Simulation summary

Crystal & Space group & Functional & Volume per atom [A^3/atom] \\
\hline
WMoSe2Te2 & P3m1 & rev-vdW-DF2 & 22.9 \\